Q: What does DFT (PBEsol) give for a Cu-on-Zn substitution in Mg₃ZnO₄ (C2/m) (1 of 4 replaced)?
A: The substitution energy E_sub is 2.22 eV.

Task: estimate the PBE+D3 result for As substituting for P (next to 4 Si) in CuSi2P3 (P3m1) (1 in 12) (remark: doubtful: it includes the strain energy of another functional's geometry).
Answer: substitution energy E_sub 0.39 eV

Task: estimate the SevenNet-0 (machine-learned potential) result for a Zn-on-Al substitution in GaAlN₂ (Pmc2₁) (1 of 8 replaced).
Answer: substitution energy E_sub 3.62 eV

Q: What does revTPSS give for Sb substituting for Pb in SiPb (P63mc) (1 in 18) (remark: doubtful: it includes the strain energy of another functional's geometry)?
A: The substitution energy E_sub is -0.23 eV.

Q: What does PBE+D3(BJ) give for a Sb-on-Te substitution in zinc telluride (F4̄3m) (1 of 16 replaced) (remark: doubtful: it includes the strain energy of another functional's geometry)?
A: The substitution energy E_sub is 1.44 eV.

Q: What does DFT (r2SCAN) give for a Sb-on-Cd substitution in hexagonal cesium cadmium bromide (1 of 6 replaced)?
A: The substitution energy E_sub is 3.12 eV.

Task: estimate the DFT-LDA result for a Cu-on-Zn substitution (site 1 of 3) in Cd₃Zn₃S₅Te (P3m1) (1 of 9 replaced) (remark: doubtful).
Answer: substitution energy E_sub 1.48 eV

Q: What does r2SCAN+SOC give for a Bi-on-Pb substitution in MgAu₂PbSn₂ (R3m) (1 of 4 replaced) (remark: doubtful: it includes the strain energy of another functional's geometry)?
A: The substitution energy E_sub is 0.17 eV.

Q: What does r2SCAN+D3(BJ) give for As substituting for S (site 5 of 7) in W2Mo2S7Te (P3m1) (1 in 21)?
A: The substitution energy E_sub is 2.11 eV.

Task: estimate the DFT (PBEsol) result for a Pd-on-Pt substitution (site 2 of 8) in Pt₂GeSi (Pm) (1 of 16 replaced).
Answer: substitution energy E_sub -0.01 eV

Q: What does MACE-MPA-0 (machine-learned potential) give for a Sb-on-Ge substitution (site 1 of 2) in SiGe (P6₃mc) (1 of 16 replaced)?
A: The substitution energy E_sub is 0.56 eV.

Q: What does WC give for a Te-on-Cl substitution in B1 cesium chloride (1 of 16 replaced) (remark: doubtful: it includes the strain energy of another functional's geometry)?
A: The substitution energy E_sub is 3.94 eV.

Task: estimate the DFT (PBE) result for a Ti-on-Nb substitution in SrNbRu₂Si₂ (P4mm) (1 of 4 replaced).
Answer: substitution energy E_sub -1.07 eV

Q: What does DFT (PBEsol) give for Sb substituting for Si (6-fold site) in Ge3Si3N8 (R-3m) (1 in 6) (remark: doubtful)?
A: The substitution energy E_sub is 5.32 eV.

Q: What does WC give for a Si-on-Al substitution in delafossite copper aluminum oxide (R3̄m) (1 of 7 replaced) (remark: doubtful: it includes the strain energy of another functional's geometry)?
A: The substitution energy E_sub is 2.75 eV.

Q: What does DFT (PBEsol) give for a Se-on-P substitution in Al₄P₃N (P4̄3m) (1 of 12 replaced) (remark: doubtful: it includes the strain energy of another functional's geometry)?
A: The substitution energy E_sub is -0.11 eV.